* Ca3Zn6Ga5 (Immm): PBEsol, quasi-harmonic to first order PBEsol coefficient of linear thermal expansion (CLTE) at room temperature, averaged over the three axes 21.2 ppm/°C, Grüneisen γ (PBEsol, 300 K) 1.79, PBEsol thermal pressure coefficient at room temperature 3.95 MPa/K
* Mg2GeO4 (P4122), temperature: 300, bands: hse06, carriers: electrons, doping: 19: phonons at Γ and the response to a field (r2SCAN) low-frequency dielectric constant used as input to AMSET 8.3, ħω_po 84 meV
* GaAlSe3 (Cc): r2SCAN+rVV10 crystal density 4.50 g/cm³, E_hull (compound itself excluded from the hull) 2 meV/atom, atomisation energy per atom 3.82 eV atom⁻¹
* Rb2LiScF6 (Fm-3m): r2SCAN meta-GGA optical dielectric constant 2.23, lowest Γ-point optical vibrational wavenumber 103 cm⁻¹, max. Gamma-point phonon frequency (incl. LO/TO splitting) 539 cm⁻¹, mean polar phonon frequency 171 cm⁻¹